DFT results

LAK on r2SCAN geometries predicts that a Ga atom (bonded to 4 O at 1.83 to 1.91 Å) in underdense amorphous InGaZnO4 of density 4.75 g/cm³ (undefected host, quenched structure no. 7) (remark: such values missed their lab check; a learned potential made the glass) has a ⁷¹Ga NMR quadrupolar coupling parameter C_Q of 18.0 MHz.

r2SCAN-D4//ωB97X-D3(BJ) predicts that the gas-phase dissociative electron attachment e⁻ + VO(OMe)2 → V(OMe)2 + O⁻ (remark: not checked against measurements) has a thermochemical threshold E_th(0 K) of 4.93 eV.